At the DFT-PBEsol level, Ag4TiTe4 [I-42m] (-4.5% biaxial strain in the (110) plane) shows a lowest Γ-point phonon frequency excluding acoustic modes (imaginary reported as negative) of 20.50 cm⁻¹.